gaseous Sc(OH)2⁻, singlet, anion of: dihydroxoscandium; ωB97M-V//ωB97X-D3(BJ); singlet–triplet electronic energy gap (ET − ES) 0.71 eV